compound & space group & functional & result \\
\hline
Co10AgPd3 & Pm & DFT (PBE) & average nearest-neighbor distance around Pd (CN = 12) 2.656 Å; average nearest-neighbor distance around Ag (CN = 12) 2.684 Å \\
PdPt2Au2Ag & Amm2 & DFT (PBEsol) & average nearest-neighbor distance around Pd (CN = 12) 2.816 Å \\
PdPt2Ni12 & C2/m & DFT (PBE) & average nearest-neighbor distance around Pd (CN = 12) 2.638 Å; average nearest-neighbor distance around Pt (CN = 12) 2.634 Å \\